First-principles data

r2SCAN+rVV10 run on orthorhombic PuK2Cl5 [Pnma] finished: calculated least direct gap = 0.93 eV, calculated band gap with spin-orbit coupling = 0.74 eV
HSE run on monoclinic CrRbP2Se5S2 [C2] finished: calculated least direct gap = 2.56 eV
r2SCAN+rVV10 run on triclinic AgP2F12 [P-1] finished: calculated least direct gap = 1.18 eV
HSE run on Zr2TeSe3 [C2/m] finished: calculated least direct gap = 0.45 eV, calculated band gap with spin-orbit coupling = 0.23 eV, calculated least direct gap with spin-orbit coupling = 0.33 eV
HSE run on orthorhombic PbNa2TeSe [Cmcm] finished: calculated least direct gap = 1.42 eV, calculated band gap with spin-orbit coupling = 0.43 eV, calculated least direct gap with spin-orbit coupling = 0.97 eV
HSE run on monoclinic CoBiRbCl6 [C2] finished: calculated least direct gap = 4.09 eV, calculated band gap with spin-orbit coupling = 3.93 eV
HSE run on cubic LaRa2SbO6 [Fm-3m] finished: calculated least direct gap = 5.47 eV, calculated band gap with spin-orbit coupling = 5.47 eV, calculated least direct gap with spin-orbit coupling = 5.47 eV
r2SCAN+rVV10 run on hexagonal Sr3Ba3As2P4 [P-62m] finished: calculated least direct gap = 0.93 eV
HSE run on orthorhombic Co3O5F [Pmn2_1] finished: calculated least direct gap = 0.59 eV
r2SCAN+rVV10 run on monoclinic Ti3Cs3Te11 [P2_1/c] finished: calculated least direct gap = 0.36 eV, calculated band gap with spin-orbit coupling = 0.31 eV
HSE run on tetragonal Sr5Te4Se [I4/mmm] finished: calculated least direct gap = 2.52 eV, calculated band gap with spin-orbit coupling = 2.17 eV, calculated least direct gap with spin-orbit coupling = 2.23 eV
HSE run on MgMoPoO6 [P21212] finished: calculated least direct gap = 4.31 eV, calculated band gap with spin-orbit coupling = 4.04 eV, calculated least direct gap with spin-orbit coupling = 4.14 eV